Simulation summary

With LAK on r²SCAN geometries, we obtain for a Ga atom (bonded to 5 O; 3.82 Å from the defect) at interstitial H (charge +1; as a hydroxyl; nearest metals Ga at 2.3 Å, Zn at 2.4 Å, Zn at 2.5 Å, Ga at 2.6 Å and Zn at 3.2 Å) in amorphous InGaZnO4 quenched at 3 K/ps (remark: such values missed their lab check; a learned potential made the glass) a gallium-71 quadrupolar coupling C_Q of -6.8 MHz.